Simulation summary

DFT-HSE06 gives V_Si near the interface of a pseudomorphic Si₀.₇₅Ge₀.₂₅ epilayer on Si(001) (3.4 Å into Si from interface 1, 4-fold Si-coordinated site) (remark: one site in one model; shallow levels aren't counted; a nearby site is lower; a lower state of another sort isn't counted) a preferred charge state in the p-type limit (Fermi level at the Si₀.₇₅Ge₀.₂₅ VBM) of 0.00 e and a stable charge state at the CBM of Si₀.₇₅Ge₀.₂₅ of -2 e.